First-principles data

At the r2SCAN meta-GGA level, a Ga atom (bonded to 5 O; 3.57 Å from the defect) at interstitial H (charge -1; as H on metal; nearest metals Ga at 1.5 Å, Ga at 2.7 Å, Ga at 2.8 Å, Ga at 2.9 Å and Ga at 3.1 Å) in amorphous oxide of In and Ga in the atomic ratio 1:5 (remark: such values missed their lab check; a learned potential made the glass; usually not the lowest form at this charge) shows a quadrupole coupling C_Q of ⁷¹Ga of 19.7 MHz and a field-gradient asymmetry η of 0.10.